Cu2NiAsS4 (I-42m, #121), (100) surface plane, film 7.8 angstroms in thickness; r²SCAN; surface energy 0.56 J/m2
SrSnF6 (Fm-3m, #225), (001) surface plane, film 17.5 angstroms in thickness; PBEsol+D3(BJ); surface energy 0.36 J/m2
TaPt2Ni (Pmmn, #59), (100) surface plane, film 6.6 angstroms in thickness; r²SCAN; surface energy 2.17 J/m2
LaScP2 (R-3m), (11-20) surface, 11.9 Å film; DFT-LDA (remark: doubtful: it includes the strain energy of another functional's geometry); surface energy 1.49 J/m2
Pd5Zn (P-62m, #189), (10-10) surface plane, film 12.3 angstroms in thickness; r2SCAN+D3(BJ); surface energy 2.27 J/m2
TiNb2Sn (F-43m, #216), (110) surface plane, film 4.6 angstroms in thickness; WC (remark: doubtful: it includes the strain energy of another functional's geometry); surface energy 1.82 J/m2
MgHg2Zn2Te5 (R3m, #160), (11-20) surface plane, film 6.7 angstroms in thickness; HISS (remark: doubtful: it includes the strain energy of another functional's geometry); surface energy 0.27 J/m2
VWMo2Si8 (Cmm2, #35), (010) surface plane, film 7.8 angstroms in thickness; HSE (remark: doubtful: it includes the strain energy of another functional's geometry); surface energy 2.60 J/m2
Hf2TaRu (P4/mmm, #123), (110) surface plane, film 6.8 angstroms in thickness; r²SCAN; surface energy 2.24 J/m2
HfPdNi (I4mm, #107), (100) surface plane, film 8.2 angstroms in thickness; GGA-PBEsol; surface energy 2.30 J/m2
CaYPd4Al2 (P-6m2), (11-20) surface, 4.3 Å film; HSE12s (remark: doubtful: it includes the strain energy of another functional's geometry); surface energy 1.18 J/m2
Fe3Co2Pd (P4/mmm, #123), (110) surface plane, film 7.7 angstroms in thickness; rMS-RPBEl (remark: doubtful: it includes the strain energy of another functional's geometry); surface energy 2.25 J/m2